Computed values

[LDA] SrMg₂As₂(101̄1) surface [P3̄m1], 13.5 Å film: IP = 3.81 eV
[r2SCAN] CdHg₃Se₂Te₂(112̄0) surface [R3m], 8.9 Å film: IP = 5.39 eV
[HLE16] Cd₃ZnS₃Se(010) surface [Cm], 4.1 Å film: IP = 7.60 eV
[r²SCAN-L] BeCdHgTe₃(010) surface [Cm], 10.9 Å film: IP = 5.23 eV
[r²SCAN+D3(BJ)-ATM] 1T-CaI₂, freestanding sheet, 4 layers: IP = 6.91 eV
[r2SCAN] Pb₃SnSe₂Te₂(010) surface [Cm], 8.8 Å film: IP = 4.76 eV
[HSE06] Ba2SnTe3 [C2/c], (001) surface, 18.1 Å film: IP = 4.23 eV
[LDA] MgBi₂Te₄ [R3̄m], freestanding sheet, 2 layers: IP = 5.15 eV
[PBEsol] KClF6 [R-3], (11-20) surface, 11.2 Å film: IP = 8.27 eV
[r2SCAN] CsMgBr₃(101̄0) surface [P6₃/mmc], 6.5 Å film: IP = 6.06 eV
[r2SCAN] Rb2NiH4, (100) film, about 9 Å thick (on the ordered crystal's own axes): IP = 3.29 eV
[r2SCAN] BaCrO₄(100) surface [Cmcm], 7.7 Å film: IP = 7.41 eV